When S on As's site next to a vacancy of As in zinc-blende GaAs in F-43m is calculated with r2SCAN (remark: the host may rearrange around S_As–v_As(0); S_As–v_As can rearrange into a lower defect), the metastable transition level above valence band (+1/0) is 0.18 eV.

We ran HSE06 on the (312̄) surface of Mg₄ZnO₅ in C2/m, no. 12 (terminated by Mg₄ZnO₅ over Mg₄ZnO₅, from the bulk band edges) and found that its ionization energy is 5.96 eV.

When the (001) surface of MnFe₄B₂P in I4/mcm, no. 140 (terminated by a half-occupied layer of P over 2 Fe) is calculated with r2SCAN, the work function is 4.89 eV.

When the (100) surface of WO₃ in P2₁2₁2₁, no. 19 (terminated by W over O, from the bulk band edges) is calculated with HSE06, the electron affinity is 6.34 eV. As measured, WO3 (P21/c) has an electron affinity of 6.4 eV.

When F on O's site next to Si on Hf's site in HfZrO4 in Pc (an ordered alloy) is calculated with HSE06 (remark: some electrons of F_O–Si_Hf(-5) may be the host's own; F_O–Si_Hf(-5) may not be converged), the net spin moment (charge -5) is 0 μB.

When Sr₂MnO₃Cl in P4/nmm, no. 129 is calculated with r2SCAN, the net moment is 0.57 μB/atom.

We ran r2SCAN on a dilute B solute on S's site in Sc4GeS2 in Cmcm (remark: with a chemical potential of -4.25 eV for the replaced atom) and found that its heat of solution from its element is -1.09 eV.

We ran r2SCAN with HSE06 band edges on Zn on the As site (Zn_As) in alpha-BaZn₂As₂ (site 4c at 0.48 0.25 0.66, in the growth that favours it most) (remark: further charges may be stable) and found that its formation energy with Fermi level at valence band top (charge 0) is 1.62 eV, its formation energy with Fermi level at valence band top (charge -1) is 1.86 eV, its formation energy with Fermi level at valence band top (charge -2) is 2.79 eV and its formation energy with Fermi level at valence band top (charge -3) is 4.10 eV.

We ran r2SCAN on Sr on Hf's site next to Zr on Hf's site in HfO2 in Pca21 (remark: the host may rearrange around Sr_Hf–Zr_Hf(+1)) and found that its transition level above valence band (+1/0) is 0.04 eV.

We ran r2SCAN on a dilute F-for-Se substitution (F_Se) in Zr₃Se in Pnma, no. 62 (remark: with a chemical potential of -3.17 eV for the replaced atom) and found that its heat of solution from its element is -3.27 eV.

We ran r2SCAN on the (001) surface of CsSi(P₂O₇)F in P2₁, no. 4 (terminated by O over Cs, from the bulk band edges) and found that its ionization energy is 6.67 eV.

We ran r2SCAN on the (11-20) surface of Fe3Co2Al3 in R3m (ending in Fe3Co2Al3 over Fe3Co2Al3) and found that its moment within spheres of topmost atoms (Co) is 1.44 μB.